Simulation summary

Compound & Space group & System & Theory & Remark & Defect formation enthalpy ΔH$_{f}$ [eV] \\
\hline
Pt1 Ti2 & I4/mmm & neutral N$_{i}$, 27-atom host supercell, chemical potentials taken from the elemental phases & r2SCAN+rVV10 & doubtful & -2.11 \\
Cs2 O13 V5 & I4mm & neutral Va$_{O}$ (site 3 of 4), 40-atom host supercell, chemical potentials taken from the elemental phases & HSE & doubtful: it includes the strain energy of another functional's geometry & 3.26 \\